Computed values

compound, space group, case, theory, remark, result
Li₂NiO₃, "C2/m, monoclinic", "substitutional cobalt impurity at the nickel site (Co_Ni), 1/12 substitution", GGA-PBEsol, -, total magnetic moment per cell 1 Bohr magnetons; maximum site-projected spin moment 0.698 Bohr magnetons
AgInSe₂, "R3̄m, rhombohedral", "substitutional nickel impurity at the silver site (Ni_Ag), 1/7 substitution", r2SCAN meta-GGA, "doubtful: the moment doesn't fit the electron count, so bands are partly filled on this k-mesh", total magnetic moment per cell 2.011 Bohr magnetons; maximum site-projected spin moment 1.402 Bohr magnetons
Mg₃NiO₄, "Cmmm, orthorhombic", "neutral nickel vacancy (V_Ni), 32-atom supercell", r2SCAN meta-GGA, -, total magnetic moment per cell 4 Bohr magnetons; maximum site-projected spin moment 1.373 Bohr magnetons
Ga6AlN7, I-4m2, "C substituting for N (site 2 of 4), 14.3% C", r2SCAN+rVV10, doubtful, total magnetic moment per cell 0.429 Bohr magnetons; maximum site-projected spin moment 0.284 Bohr magnetons
GaAlP2, C2, "neutral P-on-Ga antisite (site 1 of 4), 32-atom cell", DFT-LDA, doubtful, total magnetic moment per cell 0.172 Bohr magnetons; maximum site-projected spin moment 0.020 Bohr magnetons
orthorhombic CuGeO₃, -, "substitutional selenium impurity at the germanium site (Se_Ge), 12.5% Se doping", optB86b-vdW+U, not the ground state, total magnetic moment per cell 8 Bohr magnetons; maximum site-projected spin moment 0.765 Bohr magnetons
CsAgSnCl6, P312, "neutral Cl vacancy, 27-atom cell", r2SCAN meta-GGA, -, total magnetic moment per cell 1 Bohr magnetons; maximum site-projected spin moment 0.248 Bohr magnetons
Cs₂GeSe₃, "C2/m, monoclinic", "substitutional iodine impurity at the selenium site (I_Se) (site 1 of 3), 1/18 substitution", r2SCAN+D3(BJ), -, total magnetic moment per cell 1 Bohr magnetons; maximum site-projected spin moment 0.125 Bohr magnetons
Ag₂ZnSiO₄, "Pc, monoclinic", "substitutional nickel impurity at the silicon site (Ni_Si), 1/4 substitution", r2SCAN+rVV10, -, total magnetic moment per cell 4 Bohr magnetons; maximum site-projected spin moment 1.959 Bohr magnetons
TiNbF6, Fm-3m, "neutral Ti-on-Nb antisite, 32-atom cell", AK13, -, total magnetic moment per cell 11 Bohr magnetons; maximum site-projected spin moment 1.714 Bohr magnetons
Ti₂OF₅, "Imm2, orthorhombic", "substitutional scandium impurity at the titanium site (Sc_Ti), 1/8 substitution", HSE06 hybrid DFT, -, total magnetic moment per cell 3 Bohr magnetons
Tl5F3Br2, C2/m, "S substituting for Br, 16.7% S", DFT-LDA, "doubtful: the moment doesn't fit the electron count, so bands are partly filled on this k-mesh", total magnetic moment per cell 0.656 Bohr magnetons; maximum site-projected spin moment 0.149 Bohr magnetons
InAl3N4, P21, "C substituting for N (site 1 of 4), 1 in 16", r2SCAN meta-GGA, -, total magnetic moment per cell 1 Bohr magnetons; maximum site-projected spin moment 0.445 Bohr magnetons
delafossite ScCuO₂, "R3̄m, rhombohedral", "substitutional molybdenum impurity at the scandium site (Mo_Sc), 1/7 substitution", HSE06 hybrid DFT, doubtful, total magnetic moment per cell 3 Bohr magnetons; maximum site-projected spin moment 2.498 Bohr magnetons
Mg₂C, "Fm3̄m, cubic", "substitutional selenium impurity at the carbon site (Se_C), 1/16 substitution", AM05, "doubtful: the moment doesn't fit the electron count, so bands are partly filled on this k-mesh", total magnetic moment per cell 0.815 Bohr magnetons; maximum site-projected spin moment 0.023 Bohr magnetons
HfSn₃S₈, "Pm, monoclinic", "substitutional niobium impurity at the tin site (Nb_Sn) (site 2 of 3), 1/6 substitution", AK13, "doubtful: the moment doesn't fit the electron count, so bands are partly filled on this k-mesh", total magnetic moment per cell 0.785 Bohr magnetons; maximum site-projected spin moment 0.641 Bohr magnetons
MgGeP₂, "I4̄2d, tetragonal", "substitutional silver impurity at the magnesium site (Ag_Mg), 10% Ag doping", r2SCAN meta-GGA, -, total magnetic moment per cell 0.926 Bohr magnetons; maximum site-projected spin moment 0.122 Bohr magnetons
skutterudite CeFe₄As₁₂, -, "neutral nitrogen in an interstitial position (Nᵢ), 34-atom supercell", r2SCAN meta-GGA, -, total magnetic moment per cell 1 Bohr magnetons; maximum site-projected spin moment 0.641 Bohr magnetons
TiS, I41md, "Bi substituting for Ti, 1 in 18", GGA-PBEsol, doubtful, total magnetic moment per cell 0.126 Bohr magnetons; maximum site-projected spin moment 0.017 Bohr magnetons
Cd₂SeTe, "Pmm2, orthorhombic", "neutral cadmium vacancy (V_Cd) (site 1 of 6), 24-atom supercell", r2SCAN meta-GGA, doubtful, total magnetic moment per cell 0.121 Bohr magnetons; maximum site-projected spin moment 0.072 Bohr magnetons
LiFeSiO₄, "Pc, monoclinic", "neutral oxygen vacancy (V_O) (site 2 of 4), 28-atom supercell", GGA-PBEsol, -, total magnetic moment per cell 18 Bohr magnetons; maximum site-projected spin moment 3.650 Bohr magnetons
ScGa₂AlN₄, "Amm2, orthorhombic", "neutral aluminum vacancy (V_Al), 32-atom supercell", TASK, -, total magnetic moment per cell 3.006 Bohr magnetons; maximum site-projected spin moment 0.580 Bohr magnetons
α-quartz SiO₂, "P3₂21, trigonal", "substitutional cadmium impurity at the silicon site (Cd_Si), 1/18 substitution", r2SCAN meta-GGA, -, total magnetic moment per cell 2 Bohr magnetons; maximum site-projected spin moment 0.418 Bohr magnetons
K₂ScTlI₆, "R3, rhombohedral", "substitutional strontium impurity at the potassium site (Sr_K) (site 1 of 2), 1/8 substitution", r2SCAN meta-GGA, -, total magnetic moment per cell 1 Bohr magnetons; maximum site-projected spin moment 0.271 Bohr magnetons
M'-type LuTaO₄, -, "substitutional strontium impurity at the lutetium site (Sr_Lu), 1/4 substitution", GGA-PBEsol, "doubtful: the moment doesn't fit the electron count, so bands are partly filled on this k-mesh", total magnetic moment per cell 0.773 Bohr magnetons; maximum site-projected spin moment 0.072 Bohr magnetons
BaPdCl₄, "Pbcn, orthorhombic", "substitutional antimony impurity at the palladium site (Sb_Pd), 1/4 substitution", MS-PBEl, -, total magnetic moment per cell 1.002 Bohr magnetons; maximum site-projected spin moment 0.656 Bohr magnetons
TaIrZn₂, "F4̄3m, cubic", "substitutional nickel impurity at the zinc site (Ni_Zn) (next to 4 Ir and 4 Zn), 1/16 substitution", GGA-PBEsol, doubtful, total magnetic moment per cell 0.264 Bohr magnetons; maximum site-projected spin moment 0.067 Bohr magnetons
NaInSe₂, "R3̄m, rhombohedral", "substitutional lead impurity at the indium site (Pb_In), 1/7 substitution", r2SCAN meta-GGA, -, total magnetic moment per cell 0.998 Bohr magnetons; maximum site-projected spin moment 0.139 Bohr magnetons
Ruddlesden-Popper Ba₂ZrO₄, -, "substitutional cerium impurity at the barium site (Ce_Ba), 1/10 substitution", PBEsol+SOC, "doubtful: the moment doesn't fit the electron count, so bands are partly filled on this k-mesh", total magnetic moment per cell 1.02 Bohr magnetons; maximum site-projected spin moment 0.896 Bohr magnetons; magnitude of the largest atomic orbital magnetic moment 0.744 Bohr magnetons
Ca₄NiO₆, "R3̄c, rhombohedral", "substitutional cobalt impurity at the nickel site (Co_Ni), 1/4 substitution", r2SCAN meta-GGA, -, total magnetic moment per cell 1 Bohr magnetons; maximum site-projected spin moment 0.786 Bohr magnetons
Rb₂NaMnO₄, "P2₁/m, monoclinic", "substitutional rhenium impurity at the manganese site (Re_Mn), 1/4 substitution", r2SCAN meta-GGA, -, total magnetic moment per cell 6 Bohr magnetons; maximum site-projected spin moment 1.552 Bohr magnetons
IrO2, P42/mnm, "Re substituting for Ir, 1 in 8", WC, doubtful, total magnetic moment per cell 0.253 Bohr magnetons